formula & system & method & remark & net number of Ru atoms deposited per unit area per cycle at 100 °C [atoms/nm²] \\
\hline
thermal atomic layer deposition of ruthenium on Ru(0001) from alternating pulses of RuOF₄ and AlH₃(N(CH₃)₃) & doses: 10 Pa for 2 s then 100 Pa for 10 s, with 5 s purges & a mean-field microkinetic model on rev-vdW-DF2 (worse than guessing on published processes) & this model missed its lab check; no growth of Ru, with solid Al2O3 favoured; that may be false, as this functional puts deposition too far uphill; the co-reactant alone keeps depositing its own metal; the outcome rests on a by-product's vapour pressure, which is very unsure & 0.00 \\